Simulation summary

According to MS2, Hf2ZrGeO8 (C2/m) has a hole mass (harmonic mean over directions) of 2.043 m_e.
According to GGA-PBEsol, brownmillerite-type Sr₂In₂O₅ (-1.5% uniaxial strain along [010], other dimensions held) (remark: doubtful) has a hole mass (harmonic mean over directions) of 0.717 m_e.